DFT results

MoZn8 in I4/mmm; PET-OMat-S (machine-learned potential); minimum optical phonon frequency ω_min at the Γ point (imaginary modes negative) 77.73 cm⁻¹
ordered MgIn0.5Ga1.5O4 in R-3m, No. 166; DFT-PBEsol; minimum optical phonon frequency ω_min at the Γ point (imaginary modes negative) 106.8 cm⁻¹; average electronic part of the relative permittivity 3.849; lattice thermal conductivity at 300 K, averaged over x, y and z 15.88 W/mK; phonon thermal conductivity κph in the plane normal to c at 300 K 14.36 W/mK; c-axis component of the lattice thermal conductivity tensor at 300 K 18.92 W/mK; direction-averaged lattice contribution to the thermal conductivity at 300 K with every element isotopically pure 15.98 W/mK
Ag3RbTe2 in P-3m1, No. 164; PET-OMat-S (machine-learned potential); minimum optical phonon frequency ω_min at the Γ point (imaginary modes negative) 34.70 cm⁻¹
HfGeO4 in Cmmm, +3% biaxial strain in the (001) plane, other dimensions held; MACE-MPA-0 (machine-learned potential); minimum optical phonon frequency ω_min at the Γ point (imaginary modes negative) 131.8 cm⁻¹
rock-salt GaTe, +1.5% biaxial strain in the (001) plane; optPBE-vdW; minimum optical phonon frequency ω_min at the Γ point (imaginary modes negative) 37.79 cm⁻¹
MoB3 in R-3m, No. 166, +2.4% biaxial strain in the (0001) plane; DFT-PBEsol; minimum optical phonon frequency ω_min at the Γ point (imaginary modes negative) 241.2 cm⁻¹
Al5N2P2Sb in R3m, on the lattice of Ga5N2P2Sb; PET-OMat-S (machine-learned potential); minimum optical phonon frequency ω_min at the Γ point (imaginary modes negative) 56.87 cm⁻¹
CdSrBaP2 in Cmc21, No. 36, on the lattice of BaSrZnP2; DFT-PBEsol; minimum optical phonon frequency ω_min at the Γ point (imaginary modes negative) 72.45 cm⁻¹
ferroelectric orthorhombic HfO2, -2% uniaxial strain along [010]; DFT-r2SCAN; minimum optical phonon frequency ω_min at the Γ point (imaginary modes negative) 128.3 cm⁻¹; lattice thermal conductivity at 300 K, averaged over x, y and z 11.81 W/mK; direction-averaged lattice contribution to the thermal conductivity at 300 K with every element isotopically pure 11.85 W/mK [measured: unstrained HfO2 (phase not stated): thermal conductivity 1.1 W/(m K) (298 K)]
In5AgLa in P4/mmm, No. 123; DFT-HSE06; minimum optical phonon frequency ω_min at the Γ point (imaginary modes negative) 53.96 cm⁻¹
ordered W0.25Mo0.75 in Immm, No. 71; DFT-r2SCAN; minimum optical phonon frequency ω_min at the Γ point (imaginary modes negative) 135.6 cm⁻¹; electron-phonon interaction constant lambda 0.368; electron mean free path λ (300 K) 14.33 nm
SrAgI2Br in C2; DFT-PBEsol; minimum optical phonon frequency ω_min at the Γ point (imaginary modes negative) 18.41 cm⁻¹; average electronic part of the relative permittivity 4.507; long-wavelength index of refraction (isotropic average) 2.123